DFT results

| crystal | symmetry | case | functional | remark | result |
|---|---|---|---|---|---|
| CaY2ZrO6 | R3 | fluorine substituting for oxygen, 9b position, fractional coordinates 0.06, 0.67, 0.27, optimal growth conditions for forming the defect | r2SCAN with HSE06 band edges | further charges may be stable | defect formation enthalpy with the Fermi energy at midgap -0.88 eV |
| CdZnTe2 | Cm | interstitial Cd | r2SCAN+rVV10 with HSE06 band edges | - | PL band width W(300 K) for hole capture by the +1 state 0.29 eV |